We ran r2SCAN meta-GGA on ordered Mg0.5Cd1.5B2O5 in P1 and found that its magnetic moment per atom is 0.00 μB per atom.
We ran GGA-PBE on YCu2 in Imma and found that its K_0 is 82 GPa.
We ran r2SCAN meta-GGA on TiVP in P-62m and found that its shear modulus is 120 GPa and its Young's modulus of elasticity is 295 GPa.
When Sr2Mn3O8 in C2/m is calculated with r2SCAN+U, the decomposition energy (negative if stable) is 9 meV atom⁻¹.
We ran r2SCAN meta-GGA on W8Re3C6 in P-3m1 and found that its cell volume per atom is 11.9 Å³/atom.
When O3-type NaCrS2 in R-3m is calculated with r2SCAN+rVV10, the calculated energy gap is 1.75 eV.
We ran r2SCAN meta-GGA on Nd2SnS5 in Pbam and found that its ΔH_f is -1.70 eV/atom.
When Cs2LiCeI6 in Fm-3m is calculated with r2SCAN+U (remark: the magnetic order is undecided), the maximum on-site magnetic moment is 1.03 μB, the J_s is 0.03 T and the energy of the lowest non-ferromagnetic order relative to the ferromagnetic state is 0.0 meV per magnetic atom.
When FeIn2AlO6 in P-6m2 is calculated with r2SCAN+U, the maximum on-site magnetic moment is 3.81 μB, the J_s is 0.00 T and the energy of the lowest non-ferromagnetic order relative to the ferromagnetic state is -206 meV per magnetic atom.
We ran r2SCAN meta-GGA on Hf2N2Te in Fmm2 and found that its calculated energy gap is 0.29 eV.
We ran HSE06 hybrid DFT on Sr2Sb2O7 in Imma and found that its calculated energy gap is 3.41 eV. As measured, it has a band gap of 3.86 eV.
We ran GGA-PBE on TbCuAs2 in P4/nmm and found that its ΔH_f is -0.83 eV/atom.